DFT results

Formula, Symmetry, Case, Method, Lowest optical-branch frequency at the BZ center (negative for an imaginary mode) [cm^-1]
CuIn2PSe2, I-4m2, -, PET-OMAD-S (machine-learned potential), 51.03
W2Pt intermetallic, I4/mcm, -, N12, 73.50
CaAgCuSi2 (calcium silver copper silicide), I-4m2, at 6 GPa, DFT (PBEsol), 119.8
ordered In0.5Al0.5P0.75Sb0.25, R3m, +2% biaxial strain in the (11-20) plane, hybrid DFT (HSE06), 47.55